| crystal | symmetry | case | functional | remark | result |
|---|---|---|---|---|---|
| Ag₄Zr | No. 12 | - | EAM (force field) | - | bulk modulus 95 GPa |
| Hf2Ta2SSe7 | P3m1 | Nb substituting for Ta (next to 3 S and 3 Se), 1 in 6 | rev-vdW-DF2 | doubtful: it includes the strain energy of another functional's geometry | substitution energy 0.0 eV |
| Ba₂CdAsBi | No. 36 | Si substituting for As (Si_As), 1 in every 6 substituted | GGA-PBEsol | - | calculated gap between filled and empty levels 0.000 eV |
| V₂SeS₃H₂ | No. 6 | - | HSE06+D3(BJ) | doubtful: it includes the strain energy of another functional's geometry | energy of mixing from VSe2H and VS2H in the R3m structure -0.327 meV/atom |
| BiBaLi | No. 129 | - | r²SCAN | - | hole mass (harmonic mean over directions) 0.180 m_e |
| Sn₇Ru₅ | No. 107 | Bi substituting for Sn (Bi_Sn) (site 3 of 3), 14.3% Bi doping | HSE | doubtful: the average over energy may be far from the value at the Fermi level itself, and can even change the other way | density of states within about 0.4 eV of the Fermi level 0.468 states/eV per atom |
| Li₂CsSb | No. 59 | - | r2SCAN+SOC | doubtful: it includes the strain energy of another functional's geometry | energy of formation -0.7 eV per atom |
| Mg2Co4AsP3 | Amm2 | - | GGA-PBEsol | - | mean distance from As to its 5 nearest neighbours 2.289 Å |
| SnPb₄Se₅ | No. 71 | (100)-oriented surface, d_slab = 4.3 Å | GAM | - | calculated smallest direct gap 1.319 eV |
| PtZr₄Si | No. 124 | neutral interstitial Pt (Ptᵢ), 24-atom supercell, referenced to the pure elements | HSE | doubtful: it includes the strain energy of another functional's geometry | defect formation energy 1.3 eV |
| MgSiO3 post-perovskite | Cmcm | Be substituting for Mg, 1 in 6 | HSE | doubtful: it includes the strain energy of another functional's geometry | substitution energy 0.9 eV |
| IrTa | Pmma | Ir-site Bi (site 2 of 2), 1 in 12 | HSE12 | - | density of states within about 0.4 eV of the Fermi level 0.530 states/eV per atom |